DFT results

SrPdCl6 (R-3m) was studied in DFT (r2SCAN), where its hole effective mass (harmonic mean over directions) equals 2.050 m_e.
MgZn5SeTe5 (P3m1) was studied in DFT (r2SCAN), where its hole effective mass (harmonic mean over directions) equals 0.288 m_e.
Within GLLB-SC, GeIBr2 (C2/m) (pressurized to 2 GPa) is found to have a hole effective mass (harmonic mean over directions) of 1.988 m_e.
Within r2SCAN+D3(BJ), C18H15NO2 (P21) (pressurized to 1.5 GPa) is found to have a hole effective mass (harmonic mean over directions) of 4.801 m_e.
spinel ZnGa2O4 (Fd-3m) (ε_[001] = -0.8%, uniaxial) was studied in DFT (PBEsol) (remark: doubtful), where its hole effective mass (harmonic mean over directions) equals 1.623 m_e.
Within TASK, CrSCl (Pmmn) is found to have a hole effective mass (harmonic mean over directions) of 0.525 m_e and a highest spin moment of any atom of 3.030 Bohr magnetons.
Within SCAN, Cs2AgRhCl6 (Fm-3m) (lattice fixed to that of Rb2AgRhCl6) is found to have a hole effective mass (harmonic mean over directions) of 3.110 m_e.
Pb2CdBeSe4 (P3m1) was studied in DFT (PBEsol), where its hole effective mass (harmonic mean over directions) equals 0.669 m_e.
Within vdW-DF3-opt2, Rb2GeBr2I2 (I4/mmm) is found to have a hole effective mass (harmonic mean over directions) of 0.163 m_e, a modulus of rigidity (Hill average) of 7.16 GPa, a Young's modulus (Voigt–Reuss–Hill average) of 18.93 GPa, an elastic stiffness constant C11 of 42.30 GPa and an elastic stiffness constant C12 of 8.31 GPa.
Ba8Sn3GeP8 (P1) ((001) biaxial strain, ε = -2.4%) was studied in DFT (PBEsol), where its hole effective mass (harmonic mean over directions) equals 0.492 m_e, its E_strain equals 9.424 meV/atom and its half-trace of the in-plane stress tensor (compression negative) equals -2.128 GPa.
ordered Cs0.5Na0.5Br (P4/nmm) was studied in DFT (PBEsol), where its hole effective mass (harmonic mean over directions) equals 1.242 m_e.
Within mBJ, LaScO2Se (Cmcm) (remark: doubtful) is found to have a hole effective mass (harmonic mean over directions) of 0.801 m_e.
Within DFT (r2SCAN), hexagonal LiO is found to have a hole effective mass (harmonic mean over directions) of 3.455 m_e and a median photon energy of the optical transitions of 10.48 eV.
Within DFT (PBEsol), In2CS (P-4m2) is found to have a hole effective mass (harmonic mean over directions) of 0.141 m_e, a modulus of rigidity (Hill average) of 37.03 GPa, a Young's modulus (Voigt–Reuss–Hill average) of 97.13 GPa, an elastic stiffness constant C11 of 157.6 GPa and an elastic stiffness constant C12 of 31.64 GPa.
Within GLLB-SC, HfZrTi2O8 (Cm) ((001) biaxial strain, ε = -2.4%) (remark: doubtful) is found to have a hole effective mass (harmonic mean over directions) of 2.300 m_e.
C16H30Si2 (P-1) was studied in r2SCAN+D3(BJ), where its hole effective mass (harmonic mean over directions) equals 3.055 m_e.